Computed values

| formula | system | method | result |
|---|---|---|---|
| second transition state in the aqueous cleavage of the B-O bond of B(OH)2-OSi(OH)3 (a cluster model of borosilicate glass) by HCl | 3 further explicit waters, etchant at 1 mol/L, its parts already together, associative path; at this point: H transfer | ωB97M-V/SMD//B3LYP-D4 | B-O Wiberg bond order (bond to the leaving group) 0.64; intrinsic atomic orbital charge on the central B 0.75 e; intrinsic atomic orbital charge on the leaving O -0.79 e |
| intermediate in the aqueous cleavage of the B-O bond of BF2-OSi(OH)3 (a cluster model of borosilicate glass) by HF | 3 further explicit waters, etchant at 1 mol/L, associative path; at this point: adduct | ωB97M-V/SMD//B3LYP-D4 | B-O Wiberg bond order (bond to the leaving group) 0.79; intrinsic atomic orbital charge on the central B 1.07 e; intrinsic atomic orbital charge on the leaving O -0.92 e |
| second transition state in the aqueous cleavage of the B-O bond of B(OH)2-OSi(OH)3 (a cluster model of borosilicate glass) by H2SO4 | 3 further explicit waters, etchant at 1 mol/L, its parts already together, associative path; at this point: 2 H transfers | ωB97M-V/SMD//B3LYP-D4 | B-O Wiberg bond order (bond to the leaving group) 0.62; intrinsic atomic orbital charge on the central B 0.88 e; intrinsic atomic orbital charge on the leaving O -0.80 e |
| the intermediate in the aqueous cleavage of the B-O bond of B(OH)2-OPO(OH)2 (a cluster model of borophosphosilicate glass) by HF | 3 further explicit waters, etchant at 1 mol/L, associative path; at this point: adduct | ωB97M-V/SMD//B3LYP-D4 | B-O Wiberg bond order (bond to the leaving group) 0.70; intrinsic atomic orbital charge on the central B 0.97 e; intrinsic atomic orbital charge on the leaving O -0.87 e; B-F Wiberg bond order (new bond) 0.71 |
| the first transition state in the aqueous cleavage of the B-O bond of B(OH)2-OB(OH)2 (a cluster model of B2O3) by F⁻ | 3 further explicit waters, etchant at 1 mol/L, associative path; at this point: B-F forms | ωB97M-V/SMD//B3LYP-D4 | B-O Wiberg bond order (bond to the leaving group) 0.84; intrinsic atomic orbital charge on the central B 0.92 e; intrinsic atomic orbital charge on the leaving O -0.76 e; B-F Wiberg bond order (forming bond) 0.27 |
| the first intermediate in the aqueous cleavage of the B-O bond of B(OH)2-OB(OH)2 (a cluster model of B2O3) by water | 3 further explicit waters, in pure water, associative path; at this point: adduct | ωB97M-V/SMD//B3LYP-D4 | B-O Wiberg bond order (bond to the leaving group) 0.73; intrinsic atomic orbital charge on the central B 0.91 e; intrinsic atomic orbital charge on the leaving O -0.74 e |
| third transition state in the aqueous cleavage of the B-O bond of B(OH)2-OH by H2O2 (keeping its O-O bond) | 3 further explicit waters, etchant at 1 mol/L, associative path; at this point: B-O breaks | ωB97M-V/SMD//B3LYP-D4 | B-O Wiberg bond order (bond to the leaving group) 0.30; intrinsic atomic orbital charge on the central B 0.92 e; intrinsic atomic orbital charge on the leaving O -0.69 e |
| first transition state in the aqueous cleavage of the B-O bond of [B(OH)3-OSiH3]⁻ (a cluster model of borosilicate glass) by water | 3 further explicit waters, in pure water, dissociative path; at this point: B-O breaks | ωB97M-V/SMD//B3LYP-D4 | B-O Wiberg bond order (bond to the leaving group) 0.27; intrinsic atomic orbital charge on the central B 0.89 e; intrinsic atomic orbital charge on the leaving O -0.98 e |
| second transition state in the aqueous cleavage of the B-O bond of B(OH)2-OSi(OH)3 (a cluster model of borosilicate glass) by NH2OH (by its O) | 3 further explicit waters, etchant at 1 mol/L, associative path; at this point: H transfer | ωB97M-V/SMD//B3LYP-D4 | B-O Wiberg bond order (bond to the leaving group) 0.58; intrinsic atomic orbital charge on the central B 0.88 e; intrinsic atomic orbital charge on the leaving O -0.81 e |
| first transition state in the aqueous cleavage of the B-O bond of B(OH)2-OPO(OH)2 (a cluster model of borophosphosilicate glass) by water (helped by H3PO4) | 3 further explicit waters, etchant at 1 mol/L, associative path; at this point: B-O forms | ωB97M-V/SMD//B3LYP-D4 | B-O Wiberg bond order (bond to the leaving group) 0.80; intrinsic atomic orbital charge on the central B 0.92 e; intrinsic atomic orbital charge on the leaving O -0.84 e; B-O Wiberg bond order (forming bond) 0.28 |
| third transition state in the aqueous cleavage of the B-O bond of B(OH)2-OSi(OH)3 (a cluster model of borosilicate glass) by H3PO4 | 2 further explicit waters, etchant at 1 mol/L, associative path; at this point: B-O breaks | ωB97M-V/SMD//B3LYP-D4 | B-O Wiberg bond order (bond to the leaving group) 0.39; intrinsic atomic orbital charge on the central B 0.91 e; intrinsic atomic orbital charge on the leaving O -0.80 e |
| the first transition state in the aqueous cleavage of the B-O bond of B(OH)2-OSi(OH)3 (a cluster model of borosilicate glass) by HF with H3PO4 | 3 further explicit waters, etchant at 1 mol/L, its parts already together, associative path; at this point: B-F forms | ωB97M-V/SMD//B3LYP-D4 | B-O Wiberg bond order (bond to the leaving group) 0.89; intrinsic atomic orbital charge on the central B 0.93 e; intrinsic atomic orbital charge on the leaving O -0.88 e; B-F Wiberg bond order (forming bond) 0.27 |